Simulation summary

formula; space group; theory; result
As3In6P2Sb; P3m1, #156; PBEsol; mean atomic volume 28.2 Å³ per atom
Ir2BiSbP2; P21; PBEsol; calculated Eg 0.44 eV